Simulation summary

According to r2SCAN, LaRuGa4 [Cmcm] has a resistivity times mean free path along worst axis of 40.4 ×10⁻¹⁶ Ω m².